First-principles data

Formula; Symmetry; Method; Elastic shear modulus [GPa]; Young's modulus E [GPa]
Li3LaAs2; Pmn21; r2SCAN meta-GGA; 22; 57
BaSrMg2Ta2N6; Pmmn; GGA-PBEsol; 60; 156
TiNi6Pt4ZnAl8; I-4; GGA-PBEsol; 49; 134
ThPd3; Pm-3m; r2SCAN meta-GGA; 35; 97
columbite IrO2; -; r2SCAN meta-GGA; 106; 280
RbTl3Cl2F2; R-3m; r2SCAN+rVV10; 9; 25
Be2BPN4; P21/c; r2SCAN meta-GGA; 209; 492
Rh5IrAs3; Imm2; r2SCAN meta-GGA; 82; 218
Sr3Ta2O7; Cmcm; r2SCAN meta-GGA; 73; 190
InAlO3; C2/m; GGA-PBEsol; 66; 173
SrFeO4; P21/c; r2SCAN+U; 27; 72
KBaTi4Si8O24; C2/m; r2SCAN meta-GGA; 38; 98
W4Si8N16F; P63/mmc; r2SCAN meta-GGA; 107; 266
LaZrAs2; R-3m; r2SCAN meta-GGA; 56; 141
Al2VO4; Pmma; r2SCAN+U; 119; 298
CuTiTaO5; Pnma; r2SCAN meta-GGA; 25; 70